Computed values

When Pd₂Pt₃Te [C2/m] is calculated with optB88-vdW (remark: doubtful: it includes the strain energy of another functional's geometry), the energy of mixing from Pd5Te and Pt5Te in the C2/m structure is -44.30 meV/atom.